Simulation summary

| Compound | Space group | System | Theory | Result | experimental value |
|---|---|---|---|---|---|
| trigonal SeTeZn₂(11-20) | P3m1 | t_film = 6.3 Å | HSE06@PBE | calculated bandgap 2.84 eV | bulk ZnSe0.5Te0.5 (alloy, F-43m): band gap = 2.12 eV |
| tetragonal GeHf₄O₁₆Si₂Sn | P-4m2 | neutral O-site vacancy (site 3 of 4), 24-atom host supercell, chemical potentials taken from the elemental phases | DFT (PBE) | E_f 3.34 eV | - |